Simulation summary

Calculations on Al incorporated on the Ta sublattice ($\mathrm{Al_{Ta}}$) in Aurivillius-phase Ta$_{2}$Bi$_{2}$SrO$_{9}$ in Cmc2$_{1}$ with r2SCAN meta-GGA yield a distance from the Al atom to its nearest neighbour, O (charge 0) of 1.82 Å, a displacement of the Al atom from the lattice site (charge 0) of 0.32 Å, a distance from the Al atom to its nearest neighbour, O (charge -2) of 1.89 Å and a displacement of the Al atom from the lattice site (charge -2) of 0.07 Å.